When ordered Hf0.5Zr0.5Cl4 in P2, No. 3 is calculated with MACE-MPA-0+D3(BJ) (machine-learned potential), the average volume per atom is 28.1 Å³/atom.